RPBE run on molybdenum monophosphide (MoP) (P-6m2) (remark: not checked against measurements) finished: ballistic conductance per unit area across the (0001) plane = 0.739 ×10¹⁵ S/m², ballistic conductance per unit area across the (10-10) plane = 0.597 ×10¹⁵ S/m², ballistic conductance per unit area across the (11-20) plane = 0.605 ×10¹⁵ S/m², ballistic conductance per unit area across the (10-11) plane = 0.686 ×10¹⁵ S/m², mean ballistic G/A, averaged over all planes = 0.661 ×10¹⁵ S/m²